First-principles data

rev-vdW-DF2 gives AlHCl₂ adsorbed on Al₃Sc(111) exposing both Al and Sc atoms a shortest bond between an Al atom of the adsorbate and an Al atom of the surface of 2.70 Å, a shortest Al-Sc distance (adsorbate Al, surface Sc) of 2.82 Å, a shortest Cl-Al distance (adsorbate Cl, surface Al) of 2.69 Å, a shortest H-Sc distance (adsorbate H, surface Sc) of 2.03 Å, a longest Al–Cl bond in the adsorbed species of 2.23 Å and an adsorbate Al–H bond length of 1.67 Å. r2SCAN+rVV10 gives AlCl₃ on clean AlN(101̄0) (coverage 1.08 per nm², intact) (remark: at best metastable, as a reacted form is lower in r2SCAN+rVV10) a minimum Al–Al bond length, adsorbate to surface of 2.44 Å, a shortest adsorbate–surface Cl–Al distance of 2.34 Å, a shortest adsorbate–surface Al–N distance of 1.99 Å and a maximum change in Al–Cl bond length upon adsorption of 0.343 Å. rev-vdW-DF2 predicts that surface-bound AlH(CH₃)I on aluminum-terminated θ-CuAl₂(001) has a shortest bond between an Al atom of the adsorbate and an Al atom of the surface of 2.63 Å, a shortest H-Al distance (adsorbate H, surface Al) of 1.75 Å, a shortest I-Al distance (adsorbate I, surface Al) of 2.87 Å, an adsorbate Al–C bond length of 1.96 Å, an adsorbate C–H bond length of 1.10 Å and an adsorbate Al–H bond length of 1.75 Å. rev-vdW-DF2 predicts that AlH₂Br adspecies on the Al termination of Al₃Ta(110) has a shortest bond between an Al atom of the adsorbate and an Al atom of the surface of 2.62 Å, a shortest Al-Ta distance (adsorbate Al, surface Ta) of 2.71 Å, a shortest H-Al distance (adsorbate H, surface Al) of 1.76 Å, an adsorbate Al–Br bond length of 2.32 Å and an adsorbate Al–H bond length of 1.77 Å. rev-vdW-DF2 gives AlH(CH₃)I adspecies on the Al termination of Al₃Ti(110) a shortest bond between an Al atom of the adsorbate and an Al atom of the surface of 2.69 Å, a shortest Al-Ti distance (adsorbate Al, surface Ti) of 2.77 Å, a shortest H-Al distance (adsorbate H, surface Al) of 1.73 Å, a shortest I-Al distance (adsorbate I, surface Al) of 2.77 Å, an adsorbate Al–C bond length of 1.98 Å and an adsorbate C–H bond length of 1.10 Å. rev-vdW-DF2 predicts that Al(N(CH3)2)2(acac) adsorbed on Al/Co-terminated CoAl(110) (acac: acetylacetonate) has a shortest bond between an Al atom of the adsorbate and an Al atom of the surface of 3.07 Å, a shortest C-Co distance (adsorbate C, surface Co) of 2.00 Å, a shortest O-Al distance (adsorbate O, surface Al) of 1.90 Å, a shortest C-Al distance (adsorbate C, surface Al) of 2.51 Å, a shortest N-Co distance (adsorbate N, surface Co) of 2.12 Å and a longest C-C bond length in the adsorbate of 1.52 Å. rev-vdW-DF2 predicts that AlH₃(N(CH₃)₃)* on Al-terminated RuAl(100) has a shortest bond between an Al atom of the adsorbate and an Al atom of the surface of 2.60 Å, a shortest Al-Ru distance (adsorbate Al, surface Ru) of 2.62 Å, a shortest H-Al distance (adsorbate H, surface Al) of 1.76 Å, an adsorbate Al–N bond length of 2.13 Å, a longest C–N bond in the adsorbed species of 1.49 Å and a longest Al–H bond in the adsorbed species of 1.81 Å. rev-vdW-DF2 gives Al(CH₃)₂Br adsorbate on Al-terminated γ-TiAl (110) a shortest bond between an Al atom of the adsorbate and an Al atom of the surface of 2.65 Å, a shortest Al-Ti distance (adsorbate Al, surface Ti) of 2.77 Å, a shortest Br-Al distance (adsorbate Br, surface Al) of 2.52 Å, a shortest C-Al distance (adsorbate C, surface Al) of 2.12 Å, an adsorbate Al–Br bond length of 2.62 Å and a longest Al–C bond in the adsorbed species of 2.34 Å. rev-vdW-DF2 predicts that Al(N(CH₃)₂)3Cl adsorbed on the Al/Rh-terminated RhAl(110) surface has a shortest bond between an Al atom of the adsorbate and an Al atom of the surface of 3.12 Å, a shortest Al-Rh distance (adsorbate Al, surface Rh) of 3.12 Å, a shortest N-Al distance (adsorbate N, surface Al) of 2.07 Å, a shortest N-Rh distance (adsorbate N, surface Rh) of 2.35 Å, a longest Al–N bond in the adsorbed species of 1.94 Å and a longest C–N bond in the adsorbed species of 1.49 Å. rev-vdW-DF2 predicts that Al(N(CH₃)₂)3F adsorbed on the Al/Ir-terminated IrAl(110) surface has a shortest bond between an Al atom of the adsorbate and an Al atom of the surface of 3.08 Å, a shortest N-Al distance (adsorbate N, surface Al) of 2.05 Å, a shortest N-Ir distance (adsorbate N, surface Ir) of 2.31 Å, a longest Al–N bond in the adsorbed species of 1.94 Å, a longest C–N bond in the adsorbed species of 1.49 Å and an adsorbate Al–F bond length of 1.69 Å.